First-principles data

Calculations on Fe on Hf's site in monoclinic HfO2 (P21/c) (in its lowest form at each charge) with DFT-r2SCAN (remark: not checked against measurements) yield a relaxation volume ΔV_rel of the -1 charge state, Fermi energy at the valence band edge of -1.1 Å³ and a relaxation volume for q = -1, E_F at the CBM of -2.0 Å³.

With DD-PBE0, we obtain for substitutional N on the O site in amorphous Ga-Zn-O (Ga:Zn = 1:5) (relative to half a molecule each of N2 and O2, electron chemical potential at the CBM, O site with original nearest neighbours Zn at 1.88, 1.90 Å and Ga at 1.98 Å) (remark: a learned potential made the glass; not checked against measurements, and a related check on crystals missed; a single hole may be bound too weakly; one site in one model) an energy of formation for charge state 0 of 4.66 eV.

Calculations on the reaction GaMe3 → GaMe2* + Me* (GaMe3 = trimethylgallium) at a full inhibitor layer of butanethiol (bound by BuSH → C4H9S* + ½ H2; 5.9 per nm²), less one molecule per cell, on bare Mo(110) surface (1.54 nm² supercell, gas pressure 10 Pa) with transition-state theory on optB88-vdW//r2SCAN+rVV10 (remark: not checked against measurements; from a constrained structure, not a true saddle; the product can fall back, so it assumes a further step that takes 1 s; the top may be a constrained point on the way into the layer; with estimated vibrations) yield a log10(net TOF / s⁻¹) at 150 °C, without competing reactions of -6.0, a log10(net TOF / s⁻¹) at 250 °C, without competing reactions of -7.6 and a log10(net TOF / s⁻¹) at 350 °C, without competing reactions of -8.7.

Calculations on (111)-oriented polar orthorhombic Hf0.5Zr0.5O2 (space group Pca2_1) between short-circuited (0001)-oriented ruthenium electrodes (6 cation planes thick, ordered alloy, hcp Ru strained to fit the film, abrupt single-domain model, polarization counted from cubic fluorite, with Al in place of all the outermost cations and 1/2 O removed for each outermost cation at its top interface, polarized toward the top interface, at the interface that the polarization points away from) with r2SCAN+rVV10 (remark: not checked against measurements) yield an interfacial separation (outermost film cations to first electrode plane) of 2.88 Å, an electrode rumpling (first atomic layer) of 0.15 Å, a Bader charge per unit area of the electrode half nearer the interface of 1.28 e/nm², an average net Bader charge of the outermost O in the film of -1.24 e and a largest outward offset of the film's O from its terminal cation layer of 0.97 Å.

With rev-vdW-DF2//r2SCAN+rVV10, we obtain for the reaction [C6H4N3]* + Mo(CO)6 → [C6H4N3]Mo(CO)5* + CO at a full inhibitor layer of benzotriazole (bound by benzotriazole + OH* → C6H4N3* + H2O; 3.6 per nm²), less one molecule per cell, on a-Al2O3 slab with 7.2 surface OH per nm² (A = 1.11 nm² per cell) (remark: not checked against measurements; one patch of a glass that a learned potential made; the slab has a lower form) a reaction energy before product desorption, relative to the separated reactants of -0.02 eV and a net reaction energy with reactants and products at infinite separation of 0.15 eV.

Calculations on L10 TiGa (P4/mmm) with DFT-r2SCAN (remark: not checked against measurements) yield an areal ballistic conductance for transport normal to the (001) plane of 0.612 ×10¹⁵ S/m², an areal ballistic conductance for transport normal to the (100) plane of 0.763 ×10¹⁵ S/m², an areal ballistic conductance for transport normal to the (110) plane of 0.830 ×10¹⁵ S/m², an areal ballistic conductance for transport normal to the (101) plane of 0.745 ×10¹⁵ S/m², an areal ballistic conductance for transport normal to the (111) plane of 0.815 ×10¹⁵ S/m² and an average Sharvin conductance per unit area over all plane orientations of 0.762 ×10¹⁵ S/m².

Calculations on the gas-phase reaction Ru(tmm)(CO)2 + HOSiH2OSiH2OH → RuH(OSiH2OSiH2OH)(tmm)(CO)2 (second reactant: a molecular model of a pair of neighbouring silanols; surface modeled: silica; tmm: trimethylenemethane) with PBE0-D3(BJ)//ωB97X-D3(BJ) (remark: not checked against measurements; the pair has a much lower bound form, so the molecule may stay on the site instead; the new group bends back onto the metal, which a surface may not allow; a species has a lower, rearranged form; a species is a high-lying triplet, not what would really form) yield a ΔH of reaction at 298 K of 111.2 kJ mol⁻¹.

Calculations on the equilibrium in water between reactants [Ge(HO2)(OH)4]⁻ + H2O2 and products [Ge(HO2)2(OH)3]⁻ + H2O (ligand, in any protonation state: peroxide) with r2SCAN-D4/SMD//B3LYP-D4 with no outer waters (remark: not checked against measurements, and ωB97M-V/SMD's mean absolute error on binding constants is 8.1 log units) yield a logarithm of the equilibrium constant (log_10 K) at 25 °C of 0.5.